Computed values

Platinum substituting for palladium in MoSi2-type HfPd₂ (on 1 of 18 sublattice sites) was studied in r2SCAN, where its lattice parameter a equals 3.400 Å, its lattice parameter c equals 8.721 Å, its mean dopant–neighbour distance over the 10 closest atoms equals 2.832 Å and its relative variation of the volume per atom equals 0.125 %. GaAl3P3As in Pmm2 was studied in PBE, where its lattice parameter a equals 3.935 Å, its lattice constant b equals 3.935 Å and its lattice parameter c equals 11.11 Å. Within r2SCAN, Ga₄Al₂N₅P in No. 156 is found to have a lattice parameter a of 3.259 Å and a lattice parameter c of 16.17 Å. Sb substituting for Ge in Ge in Ia-3 (12.5% Sb) was studied in PBEsol, where its lattice parameter a equals 7.081 Å, its mean dopant–neighbour distance over the 4 closest atoms equals 2.729 Å and its relative variation of the volume per atom equals 5.749 %. Bismuth substituting for tellurium in InGaSeTe in No. 187 (on 1 of 8 sublattice sites) was studied in PBE+D3(BJ), where its lattice parameter a equals 4.023 Å, its lattice parameter c equals 16.74 Å, its mean dopant–neighbour distance over the 3 closest atoms equals 2.931 Å and its relative variation of the volume per atom equals -0.155 %. Within r2SCAN, mercury substituting for gallium in copper thiogallate (CuGaS₂) in No. 166 (on 1 of 7 sublattice sites) is found to have a lattice parameter a of 3.562 Å, a lattice parameter c of 17.42 Å, a mean dopant–neighbour distance over the 6 closest atoms of 2.709 Å and a relative variation of the volume per atom of 2.259 %. Within LDA, YAg₂ in No. 139 is found to have a lattice parameter a of 3.629 Å and a lattice parameter c of 9.009 Å. When YAg2 (I4/mmm) is measured, a = 3.701, c = 9.201 Å (MoSi2 type). tantalum diboride (TaB₂) in No. 65 was studied in PBE, where its lattice parameter a equals 3.102 Å, its lattice constant b equals 5.368 Å, its lattice parameter c equals 3.327 Å, its ρ_calc equals 12.14 g/cm3, its mean NN distance equals 2.007 Å and its mean nearest-neighbour (NN) distance of tantalum for a coordination number of 12 equals 2.444 Å. In experiments on TaB2 (P6/mmm), the density is 12.5 g/cm³ (given as specific gravity). Phosphorus substituting for selenium (site 4 of 4) in Mo₄S₃Se₄Te in No. 6 (on 1 of 8 sublattice sites) was studied in r2SCAN+D3(BJ), where its lattice parameter a equals 5.677 Å, its lattice constant b equals 3.282 Å, its lattice parameter c equals 12.71 Å, its mean dopant–neighbour distance over the 3 closest atoms equals 2.408 Å and its relative variation of the volume per atom equals -1.407 %. Ag substituting for Pd in HfPdAl in F-43m (12.5% Ag) was studied in PBEsol, where its lattice parameter a equals 6.148 Å, its mean dopant–neighbour distance over the 8 closest atoms equals 2.693 Å and its relative variation of the volume per atom equals 0.503 %. CuInSSe in R3m was studied in PBE, where its lattice parameter a equals 4.024 Å and its lattice parameter c equals 20.10 Å. manganous sulfide (MnS) in No. 119 was studied in PBE, where its lattice parameter a equals 3.913 Å and its lattice parameter c equals 5.380 Å. Within PBEsol, zirconium substituting for titanium in Ag₂CdTiO₄ in No. 164 (on 1 of 4 sublattice sites) is found to have a lattice parameter a of 3.175 Å, a lattice parameter c of 12.63 Å, a mean dopant–neighbour distance over the 6 closest atoms of 2.111 Å and a relative variation of the volume per atom of 2.797 %. Within PBE, Cu substituting for Co in PdCoSi4 in P4/mmm (12.5% Cu) is found to have a lattice parameter a of 3.859 Å, a lattice parameter c of 5.850 Å, a mean dopant–neighbour distance over the 8 closest atoms of 2.419 Å and a relative variation of the volume per atom of 0.832 %. Within PBEsol, tantalum substituting for titanium in TiWO₅ in No. 26 (on 1 of 4 sublattice sites) is found to have a lattice parameter a of 3.486 Å, a lattice constant b of 5.546 Å, a lattice parameter c of 11.82 Å, a mean dopant–neighbour distance over the 5 closest atoms of 1.933 Å and a relative variation of the volume per atom of 2.013 %. Nickel substituting for cobalt (site 6 of 7) in Co₇Cu₃ in No. 38 (14.3% Ni doping) was studied in PBEsol, where its lattice parameter a equals 4.020 Å, its lattice constant b equals 2.456 Å, its lattice parameter c equals 21.57 Å, its mean dopant–neighbour distance over the 12 closest atoms equals 2.478 Å and its relative variation of the volume per atom equals 0.023 %. Se substituting for As (site 1 of 2) in Ga3As2Sb in P3m1 (1 in 8) was studied in r2SCAN, where its lattice parameter a equals 4.161 Å, its lattice parameter c equals 10.10 Å, its mean dopant–neighbour distance over the 4 closest atoms equals 2.605 Å and its relative variation of the volume per atom equals 1.716 %. Within r2SCAN+rVV10, Mo₂S₂SeTe in No. 156 is found to have a lattice parameter a of 3.296 Å and a lattice parameter c of 26.02 Å. Within PBEsol, cadmium substituting for zinc in Mg₄ZnO₅ in No. 71 (on 1 of 5 sublattice sites) is found to have a lattice parameter a of 3.004 Å, a lattice constant b of 4.242 Å, a lattice parameter c of 15.02 Å, a mean dopant–neighbour distance over the 6 closest atoms of 2.241 Å and a relative variation of the volume per atom of 1.657 %. HfNbCN in R3m was studied in r2SCAN, where its lattice parameter a equals 3.185 Å and its lattice parameter c equals 15.73 Å. Tantalum substituting for tungsten (site 3 of 3) in W₃MoO₁₂ in No. 99 (on 1 of 6 sublattice sites) was studied in PBEsol, where its lattice parameter a equals 5.328 Å, its lattice parameter c equals 7.911 Å, its mean dopant–neighbour distance over the 5 closest atoms equals 1.927 Å and its relative variation of the volume per atom equals 0.954 %. Within PBE+D3(BJ), tungsten substituting for molybdenum in MoVS₂Se₂ in No. 156 (on 1 of 4 sublattice sites) is found to have a lattice parameter a of 3.219 Å, a lattice parameter c of 12.13 Å, a mean dopant–neighbour distance over the 6 closest atoms of 2.465 Å and a relative variation of the volume per atom of 0.204 %. Within PBEsol, TiSi₂O₆ in No. 21 is found to have a lattice parameter a of 5.175 Å, a lattice constant b of 9.455 Å and a lattice parameter c of 5.842 Å. Within PBE, cadmium substituting for magnesium (site 1 of 2) in MgZnO₂ in No. 156 (on 1 of 8 sublattice sites) is found to have a lattice parameter a of 3.318 Å, a lattice parameter c of 10.53 Å, a mean dopant–neighbour distance over the 4 closest atoms of 2.188 Å and a relative variation of the volume per atom of 2.182 %. A slab model of the (101̄1) surface of Mg₃Cd (approximately 7 Å thick) was studied in PBEsol, where its lattice parameter a equals 6.243 Å, its lattice constant b equals 14.74 Å, its mean NN distance equals 2.978 Å and its thickness excluding van der Waals radii equals 6.788 Å. TiNi₂Al in No. 225 was studied in PBEsol, where its lattice parameter a equals 5.827 Å. In the lab, it shows a = 5.85 Å (L2_1 (Heusler)). BeCd₂HgSe₄ in No. 6 was studied in PBE, where its lattice parameter a equals 6.915 Å, its lattice constant b equals 4.169 Å, its lattice parameter c equals 7.335 Å, its ρ_calc equals 5.891 g/cm3, its mean NN distance equals 2.469 Å and its mean nearest-neighbour (NN) distance of mercury for a coordination number of 4 equals 2.729 Å. Within r2SCAN, Y3Pd4 in R-3 is found to have a lattice parameter a of 13.21 Å and a lattice parameter c of 5.730 Å. Within PBEsol, CoCu in R-3m is found to have a lattice parameter a of 2.468 Å, a lattice parameter c of 12.47 Å, a ρ_calc of 9.274 g/cm3, a mean NN distance of 2.468 Å and a minimum interatomic distance of 2.468 Å. Within PBE, GeSiN₂O in No. 8 is found to have a lattice parameter a of 5.688 Å, a lattice constant b of 9.200 Å and a lattice parameter c of 5.048 Å. Within PBE, W₂MoSi₄Ge₂ in No. 5 is found to have a lattice parameter a of 4.684 Å, a lattice constant b of 8.152 Å and a lattice parameter c of 6.699 Å. Within PBEsol, InGaO₃ in No. 148 is found to have a lattice parameter a of 5.233 Å and a lattice parameter c of 14.07 Å.